First-principles data

amorphous oxide of In and Zn in the atomic ratio 1:3, Zn atom (with a share of the trapped electrons; neighbours O at 2.01, 2.02 and 2.05 Å; nearest metal In at 2.70 Å; 1.18 Å from the defect) at an O vacancy (charge 0; the missing O was bonded to 2 In and 1 Zn; nearest metals Zn at 1.2 Å, In at 1.9 Å, In at 2.1 Å, Zn at 3.2 Å and Zn at 3.4 Å)
functional: DFT-r2SCAN
remark: such values missed their lab check; a learned potential made the glass
quadrupole coupling C_Q of ⁶⁷Zn: -15.5 MHz
field-gradient asymmetry η: 0.34

ZrN (Fm-3m), in compression along [100], other stresses relaxed
functional: DFT-r2SCAN
remark: not checked against measurements; in r2SCAN an instability sets in before the peak
ideal compressive strength (first peak of the true stress): 359.6 GPa
engineering compressive strain at the peak stress: 23.5 %
ratio of the ideal strength to the Young's modulus: 0.725

NiAl (Pm-3m), Sb impurity, chemical-potential range limited by precipitation of the pure elements or by vacancies forming spontaneously, without other compounds as competing phases
functional: DFT-r2SCAN
remark: this method missed its lab check; this route is in doubt
equilibrium activation energy of diffusion by Al vacancies, from its most stable site (Ni-rich): 2.64 eV
equilibrium activation energy of diffusion by Al vacancies, from its most stable site (Al-rich): 3.70 eV

transition state in the aqueous oxidation of the Si-Si bond of SiH(SiH3)2-SiH3 (a cluster model of silicon) by H2O2 with HCl, 3 further explicit waters, etchant at 1 mol/L, its parts already together, one-step oxidation; at this point: 2 Si-O bonds form, Si-Si breaks, O-O breaks and 2 H transfers
functional: ωB97M-V/SMD//B3LYP-D4
Si-Si Wiberg bond order (bond to the leaving group): 0.72
intrinsic atomic orbital charge on the central Si: -0.02 e
intrinsic atomic orbital charge on the leaving Si: 0.65 e
Si-O Wiberg bond order (forming bond): 0.16

gaseous In(NH2), name: amidoindium
functional: binary-encounter-Bethe (BEB) theory on G0W0 levels//ωB97X-D3(BJ)
remark: not checked against measurements
electron energy at the peak of the ionization cross section: 72 eV

Cu3Al (Pmmn), unsupported nanowire of diameter 0.74 nm with its axis along [001], made, 16 atoms per axial period (Al4Cu12), b longer than a, at 300 K, conduction along the wire axis
functional: DFT-r2SCAN
remark: not checked against measurements
ballistic conductance: 4.98 G₀
ballistic conductance per cross-sectional area: 0.897 ×10¹⁵ S/m²
ratio to the bulk's ballistic conductance per area: 0.951
ratio to the bulk's conductivity (at the same constant relaxation time): 0.758

polar orthorhombic HfO2 (Pca21), (Zr_Hf–Zr_Hf) defect complex, spin-1/2 center with charge -1 and roughly C1 symmetry
functional: DFT-HSE06
remark: the electron may be partly the host's own
net spin on all the Hf atoms: 0.09 electrons
net spin on all the O atoms: 0.31 electrons
net spin on all the Zr atoms: 0.60 electrons

Os (P63/mmc), isolated 3.01 nm thick (11-20) slab, at 300 K, for charge transport in the [1-100] direction in a slab of 22 atomic planes
functional: PBEsol + non-self-consistent spin-orbit coupling on rescaled r²SCAN geometries
remark: not checked against measurements; functionals differ widely on its moments
ballistic conductance per width: 20.8 G₀/nm
ballistic conductance per cross-sectional area: 0.535 ×10¹⁵ S/m²
ratio to the bulk's ballistic conductance per area: 0.490
ratio to the bulk's conductivity (at the same constant relaxation time): 0.180

clean Ru(0001), band of the antisymmetric C-H stretch of CH3 bonded to N (the 2nd highest in wavenumber of 3 such; 7 modes per cell) at the reacting site after the step Ta(NMe2)5 → Ta(NMe2)4* + NMe2*, 1.0 nm² supercell
functional: DFT-PBEsol
remark: such values missed their lab check in r2SCAN+rVV10; another conformer than in r2SCAN+rVV10; the product may have lower forms
harmonic wavenumber (intensity-weighted mean): 2921 cm-1

reaction Sc(MeCp)3* → Sc(cyclo[C(CH2)CHCHCHCH])(MeCp)2* + H* on Al/Sc-terminated Al3Sc(111) precovered with 2.5 CH3CH(CH2)CH3 per nm², 2.03 nm² surface supercell
functional: harmonic transition-state theory on optB88-vdW//rev-vdW-DF2
remark: the same calculation in rev-vdW-DF2 missed its lab check on clean surfaces' barriers; the surface itself rearranges; the layer rearranges into a higher form than its reference, and a lower one may exist; may be too fast, as any rise to the separated fragments isn't counted
log10 of the forward rate constant in s⁻¹ (200 °C): 0.6
log10 of the forward rate constant in s⁻¹ (300 °C): 2.7
log10 of the forward rate constant in s⁻¹ (400 °C): 4.2

dangling bond of Si3≡Si• type near the Si(001)/HfSiO4 interface, 0.5 Å into the Si from interface 2, the lower (001) face of Si against HfSiO4, total charge 0, reaction: Si• + HF → Si-F + H
functional: DFT-HSE06
remark: one path at one site in one model; the released atom ends up bonded, not free; not checked against measurements
forward barrier: 1.44 eV
reverse barrier: 1.64 eV
reaction energy (final less initial state): -0.19 eV

Ba-doped antipolar orthorhombic Pbca HfO2 with 6.25% Ba on the cation sites and 3.12% charge-compensating O vacancies on the O sites, ε_xx = ε_yy = -2% referred to the polar phase's (001) plane, this phase's own lowest-energy orientation, one SQS realization, Hf30Ba2O62
functional: r²SCAN+rVV10
mean Bader charge of Ba: 1.53 e
mean Bader charge of Hf: 2.72 e
mean Bader charge of O: -1.36 e

amorphous HfO2 on amorphous In2O3, Hf atom (bonded to 5 O at 2.01 to 2.19 Å and 1 F at 2.11 Å; bonded to the added F; 5.7 Å into the amorphous HfO2 from the other interface) at an O vacancy with added F (charge +1; 5.5 Å into the amorphous HfO2 from the interface) in a stack
functional: r²SCAN ΔSCF on HSE06 geometries
remark: atoms' shifts narrowly missed their lab check; one small model of the interface; the frozen core made Hf's shifts 21% too large in test molecules
core-level Hf 4f binding-energy shift (relative to the same atom without the defect): 0.74 eV

rutile TiO2 (P42/mnm), Cr_Ti defect, 0 charge state, S = 1, near-C2 symmetry
functional: PBEsol on HSE06 geometries
net spin on all the Cr atoms: 1.85 electrons
net spin on all the O atoms: -0.01 electrons
net spin on all the Ti atoms: 0.16 electrons

initially bare Nb(110), after adsorbing 19.6 N per nm², 0.92 nm² cell
functional: r²SCAN+rVV10
remark: from a provisional projection
mean N-Nb ICOHP (added N bonded to 6 Nb, with at least one of those over 0.6 Å above it): -3.45 eV
mean N-Nb bond order ICOBI (added N bonded to 6 Nb, with at least one of those over 0.6 Å above it): 0.47

zincblende ZnSe, B_Se defect
functional: DFT-r2SCAN
remark: the spin is unsure
unpaired electrons (charge +3): 0.0

HCOOH adsorbed on bare Cu(100), coverage 0.99 per nm², intact
functional: vdW-DF2
shortest bond from adsorbate O to surface Cu: 2.30 Å

amorphous In-Ga-Zn-O (In:Ga:Zn = 1:2:1), Ga atom (bonded to 4 O at 1.82 to 1.86 Å), defect-free quenched configuration #8
functional: HSE06 on r²SCAN geometries
remark: such values missed their lab check; a learned potential made the glass
quadrupole coupling C_Q of ⁷¹Ga: 9.7 MHz

Mo (Im-3m), isolated 2.9 nm thick (110) slab, slab of 13 atomic layers, ordered F adlayer (7.1 atoms/nm²) on the top surface
functional: RPBE on rescaled r²SCAN geometries
density of states at the Fermi level (per atom of the conductor): 0.666 states/(eV atom)

a-InGaZnO4, reaction In-O + HBr → In-Br + H-O of one molecule with one In-O bond, arithmetic mean across 3 typical bonds
functional: r²SCAN on r²SCAN+rVV10 geometries
remark: the same calculation in r2SCAN+rVV10 missed its lab check on reaction energies; a learned potential made the glass; the search is unsure in glasses with a metal; at some sites the attacked bond doesn't fully break
reaction energy (from the free gas and the empty glass, negative if favourable): 2.03 eV

vacant N site close to the coherent, pseudomorphic Al0.25Ga0.75N/GaN(0001) interface, 4.2 Å into the GaN from interface 1, the Ga face, (0001), of GaN against Al0.25Ga0.75N, total charge +1, reaction: the N vacancy + H2 → 2 H on its cations
functional: HISS + transition-state theory with a kT/h prefactor
remark: one path at one site in one model; not checked against measurements
log10 of the zero-point-corrected reverse rate per second (at 125 °C): -14.0
log10 of the zero-point-corrected reverse rate per second (at 400 °C): -2.8

orthorhombic Pca2_1 HfO2 with Al and Gd on 6.25% and 6.25% of the cation sites and compensating V_O on 3.12% of the O sites, stress-free, single Hf28Al2Gd2O62 special quasirandom structure, collective polarization reversal through the nonpolar tetragonal intermediate
functional: r²SCAN+rVV10
remark: not checked against measurements; the polar phase is strongly distorted; the tetragonal structure is distorted; the reversed state isn't stable
barrier to reach the tetragonal phase: 9.7 meV per formula unit

N_O centre near the interface of Al2O3-capped GaN(0001), interface 2, GaN (000-1) (N face)/amorphous Al2O3, d = 1.8 Å into the Al2O3, site bonded to 3 Al atoms
functional: DFT-HSE06
remark: one site in one model; one charge is only metastable; the glass itself may hold the carrier; a lower electronic state wasn't relaxed; includes a wider rearrangement of the stack; this method missed its lab check
transition level above valence band of GaN (+3/+2): -0.39 eV
transition level below conduction band of GaN (+3/+2): 3.60 eV
transition level above valence band of amorphous Al2O3 (+3/+2): 0.87 eV
transition level below conduction band of amorphous Al2O3 (+3/+2): 4.57 eV

CH3C(CH)O(ads) → CH3CO(ads) + CH(ads) on Pt(111)
functional: rev-vdW-DF2
remark: this method missed its lab check
activation barrier from the adsorbed reactant: 0.81 eV

V2N (P-31m), Sn migration by the interstitial mechanism
functional: PBEsol on r²SCAN geometries
remark: not checked against measurements
migration barrier (within the (001) plane): 2.36 eV
upper bound on the migration barrier (in all three dimensions): 3.30 eV
solution energy at the highest saddle (against bulk Sn): 9.72 eV

V_O + 2 H near the a-ZrO2/a-SiO2 interface, 1.2 angstroms inside the ZrO2 (amorphous) from interface 1
functional: HISS
remark: one site in one model; the defect moves or rebonds away from this site; a lower structure may be missing; the passivant doesn't stay bonded at the defect; a nearby site is lower; a lower state of another sort isn't counted; not checked against measurements
binding energy (positive if bound) relative to 2 free H atoms (Fermi level at the VBM of amorphous ZrO2): 11.10 eV
binding energy (positive if bound) relative to 2 free H atoms (Fermi level at mid-gap of amorphous ZrO2): 5.25 eV

single Zn adatom at a type-A step edge (square microfacet) of Re(0001)
functional: DFT-PBEsol
remark: the same calculation in r2SCAN+rVV10 missed its lab check on metal adatoms
adsorption energy at the step's foot, from the free atom (negative if bound): -2.483 eV

uncovered, distorted (100) face of TaN in its cubic phase, C atom (in CH3; bonded to 3 H, and to Ta of the surface) of reacted CH3F (split into CH3 (on Ta) and F (on Ta)), surface coverage 0.65 nm⁻²
functional: RPBE ΔSCF on r²SCAN+rVV10 geometries
remark: not checked against measurements; the thin slab distorts; the surface is metastable, as it has a lower form; the slab is probably too thin, so it may be 0.4 eV off; other products may be lower
core-level C 1s binding-energy shift (relative to C bonded to 3 H and F in gaseous CH3F, after adding the adsorbate-free surface's work function): -7.13 eV

cubic In2O3, (Mo_In–V_In) defect complex, In sites: CN = 6 to O, d_avg = 2.19 Å, and CN = 6 to O, d_avg = 2.19 Å, M = 1 μB (q = +3), 0 μB (q = +2)
functional: r²SCAN + one-dimensional multiphonon theory with HSE06 coupling
remark: one charge is never the lowest (negative U); a lower electronic state was found; other routes probably dominate; such values missed their lab check badly, and real capture can be far faster
direct multiphonon capture cross-section at 300 K (electron capture at charge +3): 4.1e-15 cm²

MgF2(110), ligand transfer F* + GeCl4 → Cl* + GeFCl3, which hands Cl to a top Mg atom (originally bonded to 5 F), 1.58 nm² cell
functional: rev-vdW-DF2//r²SCAN+rVV10
remark: r2SCAN+rVV10 missed its lab check on barriers; the ligand ends on another atom; the products lie above the transition state; the saddle covers only part of the step
overall barrier (largest rise from any state to a later one, desorption included): 1.13 eV

lone Ru adatom on stepped Ag(111) at the B step (triangular microfacet)
functional: transition-state theory on RPBE with r²SCAN+rVV10's prefactor
remark: the same calculation in r2SCAN+rVV10 missed its lab check on barriers; the adatom is metastable, as it's lower once it enters or rearranges the surface
rate per path of descending the step by a hop (25 °C): 350 s⁻¹
rate per path of descending the step by a hop (100 °C): 32000 s⁻¹
rate per path of descending the step by a hop (250 °C): 5.3e+06 s⁻¹
rate per path of descending the step by a hop (400 °C): 9.1e+07 s⁻¹

ZrCl4 adsorption on SH- and H-covered Ge(100)-2×1, one SH and one H per dimer, all SH on the same side of the row, 0.78 intact molecules per nm²
functional: r²SCAN+rVV10
shortest bond from adsorbate Zr to surface S: 2.86 Å
largest change in Zr-Cl bond length on adsorption: 0.099 Å